Calculated properties

Task: estimate the HSE result for Mg3ZnSTe3 (R3m) (on the lattice of Cd3ZnSTe3).
Answer: calculated band gap 2.14 eV

Task: estimate the PET-OMAD-S (machine-learned potential) result for tetragonal TaRh (No. 123).
Answer: lowest optical phonon at the zone centre (negative if imaginary) 140.4 cm⁻¹